DFT results

Crystal	Space group	Theory	Remark	top zone-centre optical mode [1/cm]
Ag₂InZn	R3m	PET-MAD-S 1.6 (machine-learned potential)	without LO-TO splitting	175